First-principles data

We ran r²SCAN+rVV10 on Sn3HfSSe7 (Cm) and found that its average volume per atom is 26 Å³/atom.
When Co₇Fe₂ (P6̄2m, #189) is calculated with PET-OMat-S (machine-learned potential), the ΔH_f is 0.1 eV atom⁻¹.
When ZnRb₂H₄ (I4/mmm, #139) is calculated with HSE06 (remark: doubtful), the direction-averaged hole mass m_h (harmonic mean) is 0.521 m_0.
We ran HSE06 on AuPF₆ (F4̄3m, #216) and found that its average electron effective mass is 0.61 m_0.
When HgCdPb₂Se₄ (I4̄2m, #121) is calculated with LDA (remark: doubtful: the cell is unstable against strain in DFT), the C11 is 49.36 GPa, the C12 is 44.31 GPa, the C13 is 45.45 GPa, the C33 is 58.14 GPa and the C44 is -35.86 GPa.
We ran MS-B86bl on SnFe₂Zr (Fm3̄m, #225) (remark: doubtful) and found that its average electron effective mass is 1.33 m_0.
When Pt₆ZrY (P4/mmm, #123) is calculated with MACE-MPA-0 (machine-learned potential), the ΔH_f is -1.0 eV atom⁻¹.
When CBrAs (R3m, #160) (ε_biax = -1% in the (0001) plane) is calculated with HSE06+D3, the average volume per atom is 33 Å³/atom.